First-principles data

With r²SCAN, we obtain for trigonal In5AlN2As4 in P3m1 a density of states within about 0.4 eV of the Fermi level of 0.077 states/eV per atom.
With PBEsol, we obtain for orthorhombic K2Hf2Br5Cl in Amm2 a density of states within about 0.4 eV of the Fermi level of 0.368 states/eV per atom.
Calculations on a Zn substitutional on Ge (Zn_{Ge}) (next to 1 Ge, 2 Ir and 1 Rh) in orthorhombic Ca2IrRhGe4 in Amm2 (1/16 substitution) with PBEsol yield a density of states within about 0.4 eV of the Fermi level of 0.408 states/eV per atom.
With r2SCAN+SOC, we obtain for Zn substituting for Mo in gamma-MoC in P-6m2 (1 in 18) a density of states within about 0.4 eV of the Fermi level of 0.270 states/eV per atom.